K2SiAs2 [Ibam]
functional: hybrid DFT (HSE06)
calculated energy gap: 1.70 eV

LiMg2GaSe4 [Pmn21], temperature: 900, bands: hse06, carriers: holes, doping: 19
functional: strained cells' stresses (r²SCAN+rVV10)
longitudinal elastic modulus (AMSET input): 68 GPa

Sc5Ge2Bi2 [Cmce]
functional: anisotropic Eliashberg theory in r²SCAN
Tc within anisotropic Migdal-Eliashberg theory at the r2SCAN level: 0.0 K

Sc2TaCo3 [Cmmm]
functional: DFT (r2SCAN)
formation energy per atom: -0.30 eV/atom

ordered MgSe0.2S0.8 [I4/mmm]
functional: hybrid DFT (HSE06)
formation energy per atom: -1.54 eV/atom

Ho2Re2C3 [C2/m], gap: HSE06
functional: PBEsol, with independent particles
thickness giving an optical density (OD) of 3 at a wavelength of 193 nm: 50 nm
film refractive index at 193 nm: 1.88
imaginary refractive index k of the film at 193 nm: 2.14

ZrFe3Si2 [Pmmn]
functional: DFT (r2SCAN)
ρ: 6.38 g/cm3
formation energy ΔE_cp relative to the most competing phases: 26 meV/atom
atomization energy per atom: 5.29 eV/atom
total density of states (TDOS) at E_F: 0.53 per eV per atom

AgMgGaSe3 [Cc]
functional: a fit to the RPA's screening (on r²SCAN's bands)
range-separation parameter: 1.18 Å⁻¹

Ba2YInTe5 [Cmc21]
functional: a photodiode's simulation (drift-diffusion, with HSE06's gap and AMSET on r²SCAN's bands)
bandwidth (BW) as a photodiode: 2.50 GHz
product of 3 dB bandwidth and QE: 2.50 GHz
saturation photocurrent per unit area: 226.8 A/cm²
quantum efficiency at a wavelength of 670 nm: 100 %

Ti3SiN2 [P63/mmc]
functional: DFT (r2SCAN)
r2SCAN resistivity of a square wire of width 8 nm at room temperature, including any spin-orbit correction: 65.4 uOhm cm
Drude relaxation time at room temperature: 9.24 fs
r2SCAN Ziman electron-phonon resistivity at 77 K, SOC-corrected where applicable: 3.96 uOhm cm
Drude plasma frequency calculated with r2SCAN: 3.17 eV
relative increase in electron-phonon resistivity with temperature at room temperature in r²SCAN (spin-orbit correction included, if any): 0.447 % per K
maximum-to-minimum directional resistivity ratio from r2SCAN with any spin-orbit coupling correction: 1.24

Fe7Ni2 [P-3m1], (11-20) surface
functional: DFT (r2SCAN)
surface energy γ: 2.38 J m-2

A15 V3Co
functional: DFT (r2SCAN)
total magnetic moment per atom: 0.00 μB/atom

MgZn4O5 [Cmc21], temperature: 300, mass of: Mg, mass: 65.4
functional: Boltzmann equation in the hybrid HSE06, with Mg's mass set to 65.4
wave-like tunneling fraction of κ_L at room temperature from the HSE06 Boltzmann transport equation with one element's atomic mass altered: 2.05 %
proportion of heat-carrying phonon scattering due to 4-phonon interactions at room temperature (Peierls-Boltzmann equation, HSE06 hybrid functional, one element assigned a different mass): 9.9 %
phonon mean free path at 50% cumulative lattice thermal conductivity at room temperature (BTE, HSE06, one element's mass changed): 187.3 nm
κ_L along a at room temperature (HSE06 BTE, one element's mass changed): 37.16 W m⁻¹ K⁻¹
κ_ph,b (300 K, HSE06 BTE, modified mass for one atomic species): 42.94 W m⁻¹ K⁻¹
c-axis κ_L at room temperature (HSE06, phonon BTE, one element's mass modified): 49.46 W m⁻¹ K⁻¹

LiBaAs [P-6m2]
functional: DFT (r2SCAN)
B_0: 37 GPa

Mn3O4 [I41/amd]
functional: Boltzmann equation in r²SCAN+U
proportion of κ_lat due to intermode phonon tunnelling at room temperature (Boltzmann transport, r²SCAN+U): 3.84 %
mean relative phonon linewidth at room temperature (BTE, r2SCAN+U): 1.52 %

Au4Cd9 [I4/mmm]
functional: DFT (r2SCAN)
rigidity modulus: 16 GPa
elastic modulus (E): 44 GPa

Zr3ON [R-3], (0001) surface
functional: DFT (r2SCAN)
surface energy γ: 1.79 J m-2

Na2PtC2 [P-3m1]
functional: perturbation theory (r²SCAN)
clamped-ion permittivity ε_∞ used for AMSET transport calculations: 9.5

Ga2BiSb [I-42d]
functional: r²SCAN+rVV10
width of the spectral range with hyperbolic behavior: 0.00 eV
C*: 5
L* colour parameter: 70
color coordinate a*: 5
CIE b*: 1
solar absorptance of a flat surface: 55 %

Sr4BiAsO [I4mm]
functional: DFT (r2SCAN)
total magnetic moment per atom: 0.00 μB/atom

NaPd2In4 [P4/mmm]
functional: DFT (r2SCAN)
B_0: 73 GPa

CoPt4 [I4/mmm]
functional: DFT (r2SCAN)
cell volume per atom: 14.5 Å³ per atom

CdIn2SnP4 [I-42m]
functional: r²SCAN+rVV10
formation energy per atom: -0.26 eV/atom

BaCaTi2O6 [Pmm2]
functional: HSE06 with spin-orbit coupling where it matters, at 300 K
density of states effective mass of holes calculated with the HSE06 hybrid functional: 2.65 mₑ